Simulation summary

With DFT-r2SCAN, we obtain for the (100) surface of GdOCl (space group P4/nmm) (5.8 Å film) a net magnetic moment of 2.33 μB per atom.

With DFT-r2SCAN, we obtain for Bi2SnAs2S7 (space group Cm) (remark: doubtful: it includes the strain energy of another functional's geometry) an energy of mixing from SnBi4S7 and SnAs4S7 in the Cm structure of 5.005 meV/atom.

Calculations on a copper-for-manganese substitution in Mn4MoTi (space group F-43m) (1 in 16) with r²SCAN+rVV10 yield a density of states within about 0.4 eV of the Fermi level of 1.220 states/eV per atom.

Calculations on MgKSbBr4Cl2 (space group C2) with DFT-PBEsol yield a volume of 32.4 Å³ per atom.

With DFT-PBEsol, we obtain for CdSiN2(110) surface (space group I-42d) (16.9 Å film) a surface energy of 1.95 J/m².

With HSEsol, we obtain for AgAu4Ni (space group P4/mmm) a density of states within about 0.2 eV of the Fermi level of 0.283 states/eV per atom.

With HISS, we obtain for perovskite CoNaF3 (remark: not the ground state) a net magnetic moment of 0.60 μB per atom.

With DFT-r2SCAN, we obtain for a lanthanum-for-calcium substitution in MnCaF6 (space group P312) (1 in 6) a net spin moment of the cell of 19 μB and a largest spin moment on one atom of 2.727 μB.

Calculations on AlNiPtCo(11-20) surface (space group R3m) (5.4 Å film) with DFT-HSE06 yield a density of states within about 0.2 eV of the Fermi level of 0.261 states/eV per atom, a spin polarisation near the Fermi level of -3.04 % and a largest spin moment on one atom of 2.099 μB.

Calculations on V2NbHfC4 (space group R3m) with DFT (LDA) (remark: doubtful: it includes the strain energy of another functional's geometry) yield a formation energy of -0.60 eV per atom.

Calculations on Pd6BBi2(111) surface (space group Fm-3m) (14.5 Å film) with DFT-r2SCAN yield a surface energy of 0.81 J/m².

With DFT (LDA), we obtain for AgNbSeS2 (space group Cmc21) (remark: doubtful: it includes the strain energy of another functional's geometry) a formation energy of -0.78 eV per atom.

Experimentally, ZnO0.5S0.5 (alloy) has a band gap of 2.6 eV (film). Calculations on Zn2OS(110) surface (space group I-42d) (8.7 Å film) with HSE12 yield a theoretical band gap of 3.28 eV.

With DFT-r2SCAN, we obtain for an arsenic-for-vanadium substitution in A15 AuV3 (1 in 24) a density of states within about 0.4 eV of the Fermi level of 1.219 states/eV per atom.

Calculations on a neutral gallium vacancy in GaFeMn2 (space group Fm-3m) (32-atom cell, from the pure elements) with optB86b-vdW (remark: doubtful: it includes the strain energy of another functional's geometry) yield a formation energy of 2.36 eV.

Calculations on a neutral Sc vacancy (next to 4 Hf, 4 Mg and 4 Sc) in Mg3Sc4Hf (space group P4/mmm) (32-atom cell, from the pure elements) with r²SCAN-L (remark: doubtful: it includes the strain energy of another functional's geometry) yield a formation energy of 2.16 eV.

Calculations on InCo3Sc2 (space group P63/mmc) with PET-OMat-S (machine-learned potential) yield a formation energy of -0.25 eV per atom.

With DFT-PBEsol, we obtain for Al2V3C (space group P4132) a formation energy of -0.43 eV per atom.

Calculations on ZnBaCl4(001) surface (space group Pbcn) (6.8 Å film) with r²SCAN+D4 yield a surface energy of 0.25 J/m².

Calculations on a zinc-for-aluminum substitution in Al2Cs2P2O9 (space group P-1) (1 in 4) with DFT-r2SCAN yield a lattice constant a of 4.954 Å, a lattice constant b of 7.228 Å, a lattice constant c of 8.046 Å, a mean distance from the doped site to its 4 nearest neighbours of 1.907 Å and a change in volume per atom of 0.906 %.

Calculations on AuCo2Zr2(100) surface (space group P4/mbm) (10.3 Å film) with r²SCAN+rVV10 (remark: doubtful: it includes the strain energy of another functional's geometry) yield a surface energy of 2.34 J/m².

Calculations on a two-dimensional (2D) nanosheet of SbSeCl (space group P3m1) (1 layer) with GW (G₀W₀@PBE) yield a theoretical smallest direct gap of 2.975 eV.

With DFT-r2SCAN, we obtain for Te substituting for P in Be2Sn2PAs3 (space group C2) (1 in 6) a lattice constant a of 12.51 Å, a lattice constant b of 5.602 Å, a lattice constant c of 5.603 Å, a mean distance from the doped site to its 2 nearest neighbours of 2.472 Å and a change in volume per atom of 1.553 %.

Calculations on ordered K0.5Na0.5HgBr3(11-20) surface (space group R-3) (7.1 Å film) with DFT (LDA) (remark: doubtful: it includes the strain energy of another functional's geometry) yield a surface energy of 0.25 J/m².

Calculations on the (100) surface of V3C (space group Pnma) (8.2 Å film) with DFT-PBEsol yield a theoretical band gap of 0.00 eV.

With DFT-PBEsol, we obtain for CuNiSr2(10-10) surface (space group P63/mmc) (3.6 Å film) a work function of 3.18 eV.

With HSE06+D3, we obtain for a sheet of YTeBr (space group Pmmn) (1 layer) an electron affinity of 3.80 eV.

Calculations on ordered Sn0.5Ge0.5SSe (space group C2/m) with HSE06+D3 yield a volume of 23.7 Å³ per atom.

Calculations on CoPS(001) surface (space group P21/c) (13.3 Å film) with SevenNet-l3i5 (machine-learned potential) yield a surface energy of 0.73 J/m².

With DFT-HSE06, we obtain for zircon-type HoPO4(110) surface (9.8 Å film) an ionization potential of 8.60 eV.

Calculations on CdBeSSe(11-20) surface (space group P3m1) (5.7 Å film) with HISS yield an ionization potential of 6.63 eV.

With DFT-PBEsol, we obtain for a calcium-for-magnesium substitution in ZnPdRhMg (space group F-43m) (1 in 8) a density of states within about 0.4 eV of the Fermi level of 0.314 states/eV per atom.